DFT results

amorphous Al2O3 with 7.2 OH/nm², reaction OH* + imidazole → N2C3H3* + H2O, 1.11 nm² supercell by r2SCAN+rVV10 (remark: one patch of a glass that a learned potential made; other bonds change too; the slab has a lower form) → d_Al-N (new bond, product state) 1.97 Å